DFT (r2SCAN) run on NbAs [I41md], free-standing 2.95 nm thick (001) film, 20 atomic layers, unlike faces with the top one Nb-terminated, with 8.3 O atoms/nm² adsorbed in an ordered layer on the top face, 300 K, current along the less conductive in-plane <100> axis, by projection on atomic spheres finished: relative contribution of adsorbed oxygen to the ballistic conductance = 1.5 %, fraction of the ballistic conductance carried by layer 1 from the top (Nb) = 32.9 %, fraction of the ballistic conductance carried by layer 2 from the top (As) = 1.5 %, fraction of the ballistic conductance carried by layer 3 from the top (Nb) = 6.5 %, fraction of the ballistic conductance carried by layer 4 from the top (As) = 0.7 %, fraction of the ballistic conductance carried by layer 5 from the top (Nb) = 4.2 %
DFT (r2SCAN) run on NiSi [Pnma], freestanding 1.11-nm-thick (001)-oriented thin film, 16-atomic-layer slab, Si-terminated on both sides, unrelaxed spacing of 0.59 Å to the subsurface Ni layer, ordered N adlayer (5.9 atoms/nm²) on the top surface, T = 300 K, transport along [010], projected onto atomic spheres finished: fraction of the ballistic conductance carried by layer 6 from the top (Ni) = 7.6 %, fraction of the ballistic conductance carried by layer 7 from the top (Ni) = 7.6 %, fraction of the ballistic conductance carried by layer 8 from the top (Si) = 1.9 %, fraction of the ballistic conductance carried by layer 9 from the top (Si) = 1.8 %, fraction of the ballistic conductance carried by layer 10 from the top (Ni) = 7.3 %, fraction of the ballistic conductance carried by layer 11 from the top (Ni) = 7.6 %